DFT results

With DFT-r2SCAN, we obtain for Zn₃NiBa₂Ge₄ [P4̄m2] a volume of 20.9 Å³ per atom.
With DFT-r2SCAN, we obtain for Al₃Ru₂Mg [P4/mmm] a volume of 14.7 Å³ per atom.